Calculated properties

Task: estimate the HSE06 hybrid DFT result for Ra2Sr2Ta3NbO14 (Pmm2).
Answer: E_f -3.1 eV/atom